Calculated properties

amorphous In-Ga-Zn oxide (In:Ga:Zn = 1:3:2), O atom (bonded to 1 In, 1 Ga and 2 Zn; 2.64 Å from the defect) at an O vacancy (charge +2; the missing O was bonded to 1 In, 2 Ga and 1 Zn; nearest metals In at 2.0 Å, Ga at 2.3 Å, Zn at 2.4 Å, Ga at 2.4 Å and In at 2.7 Å) by HSE06 on r²SCAN geometries (remark: such values missed their lab check; a learned potential made the glass; includes a lasting rearrangement of the glass) → quadrupole coupling C_Q of ¹⁷O 2.78 MHz
SiC (#186), 6H, (10-10)[-12-10] shear, all other stress components relaxed by r²SCAN → distance between the Si-C neighbours that the load stretches most (at 17.5% shear strain) 1.955 Å, distance between the Si-C neighbours that the load stretches most (at 21% shear strain) 1.969 Å, distance between the Si-C neighbours that the load stretches most (at 24.5% shear strain) 1.982 Å, distance between the Si-C neighbours that the load stretches most (at 28% shear strain) 1.993 Å, distance between the Si-C neighbours that the load stretches most (at 31.5% shear strain) 2.000 Å, distance between the Si-C neighbours that the load stretches most (at 35% shear strain) 2.003 Å
added Pt atom in a-Si2N2O, q = +1 e, Fermi level in mid-gap, arithmetic mean over the global-minimum sites of the cells by r²SCAN (remark: not checked against measurements; a learned potential made the glass; the guest binds to a flaw of the glass in some cells) → solution energy (against bulk Pt) 3.02 eV, solution energy (against a free Pt atom) -2.65 eV
a-In–Ga–Zn–O with cation ratio In:Ga:Zn = 3:2:1, In atom (bonded to 5 O; 2.45 Å from the defect) at interstitial H (charge +1; as a hydroxyl; nearest metals Zn at 2.3 Å, In at 2.4 Å, In at 2.6 Å, In at 2.7 Å and In at 3.5 Å) by r²SCAN (remark: not checked against measurements; a learned potential made the glass; without the cell's charged background, about 0.2 eV higher per unit of positive charge; with the core hole its sign may differ) → initial-state In 1s binding-energy shift (relative to its element's mean in the defect-free film) 0.04 eV, initial-state In 1s binding-energy shift (relative to the same atom without the defect) 0.44 eV
α-GaN, Ga monovacancy neighboring Sc on the Ga site (V_Ga–Sc_Ga), charge -1, spin 1, about Cs symmetry, nucleus: Ga with 4 N at 1.92 to 1.95 Å, 1.92 Å from the atom with the most spin, mean of 2 alike by DD-PBE0 on HSE06 geometries → quadrupole coupling eQVzz/h of ⁶⁹Ga 11.7 MHz, net spin on the atom (in its Voronoi cell) -0.005 electrons
clean Ru(0001), band of the up-and-down vibration of H bonded to three Ru (2 modes per cell) at the reacting site after the step SiH2Cl* → SiH2* + Cl* (earlier: SiH2Cl2 dissociates at its bond to Cl), computational cell 1.0 nm² in area by rev-vdW-DF2 (remark: such values missed their lab check in r2SCAN+rVV10; two H had left the Si atom beforehand, which the equation doesn't show; the product may have lower forms) → harmonic wavenumber (intensity-weighted mean) 1146 cm-1
bare a-Al2O3 surface, one impact of a neutral 15 eV Ar atom, normal incidence, aimed 0.1 Å from the highest Al atom, along a line passing 0.10 Å from Al 0.5 Å below the top and 1.69 Å from O at the top, slab at 0 K, depths measured down from the host's highest atom, negative above it by r²SCAN molecular dynamics (remark: one trajectory, not a mean; a learned potential made the glass) → depth of the projectile (at 69.5 fs) -1.15 Å, depth of the projectile (at 95.3 fs) -1.55 Å, depth of the projectile (at 121.6 fs) -1.96 Å
near-interface H interstitial at Al2SiO5 on GaN(0001), site in GaN, distance to interface 1 = 3.9 Å, GaN(0001) of Ga polarity next to Al2SiO5, q = +1: bound to 1 N, q = -1: bound to 3 Ga by TASK (remark: one site in one model; a metastable level in HSE06; the H stays a proton, with its electrons on the stack's own atoms; its depth differs with its charge; the same calculation in HSE06 missed its lab check) → transition level above valence band of GaN (0/-1) 1.56 eV